First-principles data

With B3LYP, we obtain for Al2InGaO6 [R3] (remark: doubtful: it includes the strain energy of another functional's geometry) an energy of mixing from AlInO3 and AlGaO3 in the R3c structure of 15.60 meV/atom.